First-principles data

| Formula | Case | Functional | Remark | Distance from the attacked Sn to the leaving O [Å] | Distance from the attacked Sn to the molecule's F [Å] | Distance from the molecule's F to the transferred H [Å] | Distance from the leaving O to the transferred H [Å] |
|---|---|---|---|---|---|---|---|
| amorphous SnO2 | reaction Sn-O + HF → Sn-F + H-O of one molecule with one Sn-O bond, at one 2.02 Å bond picked as typical, with the attacked Sn bonded to 6 O, and the leaving O to 3 Sn at angles of 123° and 139° to the bond, in the product | r2SCAN+rVV10 | a learned potential made the glass; other bonds change too; the molecule splits at another bond first; the attacked bond doesn't fully break | 2.08 | 2.35 | 3.62 | 1.00 |